First-principles data

vacuum-separated Hf₀.₅Zr₀.₅O₂ (110) slab containing 6 cation planes and constructed from the tetragonal structure (space group P42/nmc), indexed on a 3.6 × 3.6 × 5.2 Å cell, Hf and Zr in alternate planes, 2×1 cell, bare, held to its symmetry / r2SCAN+rVV10 (remark: not checked against measurements; keeps its phase only while its symmetry is held) / average bond length in cation layer 1 from the surface (averaged over both surfaces): 2.078 Å / average bond length in cation layer 2 from the surface (averaged over both surfaces): 2.146 Å / average bond length in cation layer 3 from the surface (averaged over both surfaces): 2.149 Å
bare tungsten(110), reaction Hf(OtBu)4 → Hf(OtBu)3* + OtBu* (Hf(OtBu)4 = tetrakis(tert-butoxo)hafnium) at a full inhibitor layer of butanethiol (bound by BuSH → C4H9* + S* + ½ H2; 2.7 per nm²), less one molecule per cell,, 1.48 nm² supercell / optB88-vdW//r2SCAN+rVV10 (remark: not checked against measurements; the inhibitors move aside, over an unknown barrier) / reaction energy before product desorption, relative to the separated reactants: -0.55 eV
gaseous CrO2HEt⁻, doublet, rearranged, anion of: ethylhydridodioxochromium / ωB97X-D3(BJ) / zero-point vibrational energy: 2.107 eV
gas-phase reaction cyclo[CH(CH2CH3)CH2CH2CH2CH2CH2] → cyclo[CH2CH2CH2CH2CH2CH] + C2H5 / CCSD(T)//PBE0-D3(BJ) / ΔH_r(T = 298 K): 365.6 kJ mol⁻¹
gaseous ZnBr, name: zinc monobromide / r2SCAN-D4//ωB97X-D3(BJ) (remark: not checked against measurements) / ionization energy without geometry relaxation: 8.99 eV / first adiabatic ionization energy: 8.89 eV / vertical electron affinity: 1.90 eV / adiabatic electron affinity EA_ad: 2.12 eV / anion VDE: 2.57 eV
Mo (Im3̄m, #229), boron hopping between interstitial positions / PBEsol + harmonic transition-state theory on rescaled r2SCAN geometries and vibrations (remark: the same calculation in r2SCAN missed its lab check on diffusivities) / log₁₀ D (D in m²/s) at 100 °C: -23.1 / log₁₀ D (D in m²/s) at 400 °C: -15.8 / log₁₀ D (D in m²/s) at 800 °C: -12.3 / Arrhenius activation energy E_a of diffusion at 400 °C: 1.23 eV / log10 D_0 (D_0 in m²/s, T = 400 °C): -6.6
bare Cu(111), O atom (bonded to C; one of 2 alike) of intact adsorbed CoCp(CO)2, coverage 1.14 per nm² / PBEsol ΔSCF on r2SCAN+rVV10 geometries (remark: not checked against measurements) / core-level O 1s binding-energy shift (relative to O bonded to C in gaseous CoCp(CO)2, after adding the adsorbate-free surface's work function): -2.40 eV
non-crystalline InGaZnO₄, O atom (bonded to 1 In, 1 Ga and 2 Zn; 3.01 Å from the defect) at an O vacancy holding one H (charge -1; as H on metal; the missing O was bonded to 1 In, 1 Ga and 1 Zn; nearest metals Ga at 1.8 Å, Zn at 2.1 Å, In at 2.6 Å, Zn at 2.7 Å and Zn at 3.3 Å) / HSE06 on r2SCAN geometries (remark: such values missed their lab check; a learned potential made the glass; it may ionize in a larger cell; metals trap two of the electrons, and in HSE06 such forms are almost never as stable as charge +1; includes a lasting rearrangement of the glass) / ¹⁷O quadrupole coupling constant (C_Q): -2.76 MHz
gas-phase reaction MoH2Cp2 + HOSiH2OSiH2OH → MoH(OSiH2OSiH2OH)Cp2 + H2, second reactant: a molecular model of a pair of neighbouring silanols; surface modeled: silica / ωB97M-V//ωB97X-D3(BJ) (remark: not checked against measurements) / ΔH_r(T = 298 K): -16.0 kJ mol⁻¹ / Gibbs free energy of reaction at 100 °C and 1 bar: 13.5 kJ mol⁻¹ / Gibbs free energy of reaction at 200 °C and 1 bar: 22.0 kJ mol⁻¹ / Gibbs free energy of reaction at 300 °C and 1 bar: 30.3 kJ mol⁻¹ / Gibbs free energy of reaction at 400 °C and 1 bar: 38.6 kJ mol⁻¹
reaction Ru(chd)(CO)3* → Ru(cyclo[CH2CHCHCHCHCH])(CO)3* + H* on Ru(0001) precovered with 5.0 O per nm², 1.59 nm² cell, chd: 1,3-cyclohexadiene / r2SCAN+rVV10//rev-vdW-DF2 (remark: the same calculation in rev-vdW-DF2 missed its lab check on clean surfaces' barriers; the barrier may be too high, as the path starts above the reactants' lowest state) / activation energy from the adsorbed reactant: 1.29 eV / E_TS relative to the gas-phase reactant: -2.34 eV
alpha-cristobalite SiO₂ (101) surface carrying 4.9 × 10¹⁴ single silanols/cm², band of the O-H stretch of weakly hydrogen-bonded OH bonded to Si (the higher in wavenumber of 2 such; one mode per cell) at the reacting site after the step Hf-O-H* + HfCl4 → Hf-O-HfCl3* + HCl (earlier: HfCl4 binds at O-H and loses Cl as HCl, then H2O replaces the grafted group's Cl with OH, releasing HCl (three times)), cell area 1.6 nm² / PBEsol (remark: such values missed their lab check in r2SCAN+rVV10; the product may have lower forms) / wave number (harmonic): 3548 1/cm
β-ZrF4(100), ligand transfer F* + SiCl(CH3)3 → Cl* + SiF(CH3)3, which hands Cl to a top Zr atom (originally bonded to 6 F), 1.54 nm² cell / HSE06-D3(BJ)//r2SCAN+rVV10 (remark: not checked against measurements) / binding energy of the reactant on the surface before reaction (negative if bound): -1.01 eV / reaction energy from the separated reactants to the separated products: -0.12 eV / ΔE_rxn (separated reactants → adsorbed products, before desorption): -0.98 eV / desorption energy (E_des) of the gas-phase product: 0.85 eV
amorphous Si₃N₄, surface groups: 4.3 NH₂/nm² + 4.3 NH/nm², reaction N-H* + HfCl4 → N-HfCl3* + HCl at a full inhibitor layer of butyltrihydroxysilane (bound by Si(nBu)(OH)3 + NH2* → SiC4H11O3* + NH3; 3.4 per nm²), 1.16 nm² supercell / ωB97M-V//r2SCAN+rVV10 (remark: not checked against measurements; an unconfirmed saddle; its edge-sharing tetrahedra may be unusually reactive; one patch of a glass that a learned potential made; the slab has a lower form) / transition-state level, with the zero of energy at the separated reactants: 1.04 eV / surface reaction barrier starting from the adsorbed state: 2.41 eV / E_TS(inhibited) − E_TS(uninhibited), each at its best site: 2.37 eV
AB-type thermal ALD of CoAl (A = Co(acac)3, B = Al(C₂H₅)₃) on mixed Al/Co-terminated CoAl(110), doses: 10 Pa for 2 s then 100 Pa for 10 s, with 5 s purges, acac: acetylacetonate / a mean-field microkinetic model on rev-vdW-DF2 (worse than guessing on published processes) (remark: this model missed its lab check; the model has no sink for the precursor's carbon, so any that stays limits growth; the cycles deposit an excess of the co-reactant's metal, with solid Al2O3 favoured; the co-reactant alone keeps depositing its own metal) / net Al loading per cycle at T = 300 °C: 1.0 atoms/nm² / net Co loading per cycle at T = 300 °C: 0.00 atoms/nm²
orthorhombic antipolar Hf₀.₅Zr₀.₅O₂ (space group No. 61, Pbca) containing dysprosium on 6.25% of its cation sites and charge-balancing oxygen vacancies on 1.56% of its O sites, cell and ions relaxed to zero stress, single Hf₁₅Zr₁₅Dy₂O₆₃ SQS cell / r2SCAN (remark: not checked against measurements) / shortest pseudocubic lattice parameter: 5.044 Å / intermediate pseudocubic lattice parameter: 5.110 Å / longest edge of the pseudocubic cell: 5.264 Å
ZrO₂/SiO₂ on a (001)-oriented silicon substrate, O atom (bonded to 3 Zr at 2.04 to 2.18 Å; 1.3 Å into the amorphous ZrO2 from the SiO2/ZrO2 interface nearest the channel's lower face) in a stack / HSE06 (remark: one small model of the interface) / ground-state IAO charge of O: -0.81 e
gas-phase reaction PCl2(NHtBu) → PCl2 + NHtBu / ωB97M(2)//PBE0-D3(BJ) (remark: not checked against measurements) / bond dissociation energy at 298 K (as an enthalpy): 330.8 kJ mol⁻¹
alpha-Al₂O₃, interstitial oxygen adjacent to interstitial oxygen (Oᵢ–Oᵢ), charge -1, spin 1/2, about C1 symmetry, nucleus: O with 3 Al at 1.82 to 1.92 Å and 1 O at 1.90 Å, part of the defect, 1.9 Å from the atom with the most spin / DD-PBE0 on HSE06 geometries (remark: this charge is never the stable one) / ¹⁷O isotropic hyperfine coupling constant: -61.6 MHz / b(¹⁷O) in A∥ = a + 2b: -79.7 MHz / oxygen-17 quadrupole coupling constant (QCC): -5.78 MHz / Voronoi spin population of the atom: 0.447 electrons
a-MoO₃ surface (4.1 OH nm⁻²) representing the native oxide of molybdenum, reaction [C6H5N]H* + MoO2Cl2 → [C6H5N]MoO2Cl* + HCl at a full inhibitor layer of aniline (bound by aniline + OH* → C6H6N* + H2O; 2.7 per nm²), less one molecule per cell,, 1.46 nm² supercell / optB88-vdW//r2SCAN+rVV10 (remark: not checked against measurements; a structure isn't fully relaxed; from a constrained structure, not a true saddle; one patch of a glass that a learned potential made) / transition-state level, with the zero of energy at the separated reactants: 0.51 eV / surface reaction barrier starting from the adsorbed state: 1.65 eV
noncentrosymmetric orthorhombic Pca2₁ polymorph of ZrO₂, (111) film, biaxial strain ε = +1%, uniform switching, oxygen passing through the cation planes via the Pbcm structure / r2SCAN+rVV10 (remark: this method missed its lab check; real films switch at far lower fields) / forward-switching intrinsic E_c, from the steepest gradient of the energy–polarization path: 14.3 MV/cm / intrinsic switching field from the maximum slope of the energy path, backward: 14.3 MV/cm
free-standing rock-salt (Fm-3m) MgO(100) slab with 8 cation layers, (2×2) cell, 1 H₂O(ads)/35 Å² on each side / one-shot HSE06 on r2SCAN+rVV10 orbitals and geometries (remark: the same calculation in r2SCAN+rVV10 missed its lab check) / specific surface energy (mean of both faces, relative to the crystal and free H2O at 0 K): 0.78 J/m^2 / ΔE_ads per H₂O vs. the bare slab (exothermic if negative): -0.439 eV
GaN (P6₃mc, #186), wurtzite phase, under uniaxial tensile stress in the [101̄0] direction / r2SCAN / frequency of the softest non-translational phonon mode in a small supercell under 17.5% tensile strain (negative values denote imaginary modes): 3.16 THz
the reaction SiF3* → SiF2* + F* on Si-terminated tetragonal WSi2(112) / optB88-vdW//rev-vdW-DF2 (remark: not checked against measurements) / reaction energy for separately adsorbed reactants and products: -0.01 eV
P at the Σ5 (001) twist grain boundary in fcc Ir, substituting for Ir, 2.71 solute atoms per nm² / LAK + Landauer transport (remark: the same calculation in r2SCAN missed its lab check on pure metals' clean boundaries; the solute changed the boundary's structure; may not be converged) / change in specific resistance relative to the clean grain boundary: 0.231 fΩ m² / resistance–area product (RA): 0.855 fΩ m² / average electron reflection coefficient: 63.0 % / area-normalized Landauer conductance: 0.7371 ×10¹⁵ S/m²